First-principles data

Formula	Symmetry	Method	Mean electron mass [electron masses]
Cd1 S4 Te2 Zn5	P3m1	r2SCAN meta-GGA	0.17
Hg1 Pb2 S2 Se1	C2/c	r2SCAN meta-GGA	0.25
CaSnO2	Pmmn	WC	0.43
Al4SnO8	C2/m	DFT (PBEsol)	0.40